{"compound": "amorphous SiO2 with a surface OH density of 4.1 nm⁻²", "system": "etch step (*O)Si(OH)3 + H2O(g) → *OH + Si(OH)4(g) (H2O breaking the last Si-O back bond, with a neighbouring group of the surface as the proton's relay; once the site has reacted with 2 H2O), initial coordination shell of the reacting Si: 4 O at 1.62, 1.63, 1.63 and 1.63 Å, scissile bond 1.63 Å, supercell area 1.45 nm²", "method": "rev-vdW-DF2//r²SCAN+rVV10", "remark": "not checked against measurements; one patch of a glass that a learned potential made; one site of one small amorphous model; the surface is metastable, as it has a lower form", "energy of adsorption before reaction (negative = favourable) [eV]": -0.70, "energy of the separated products relative to the separated reactants [eV]": 0.71, "adsorbed product complex energy with respect to the isolated reactants [eV]": -0.17, "desorption energy of the gas-phase product [eV]": 0.88}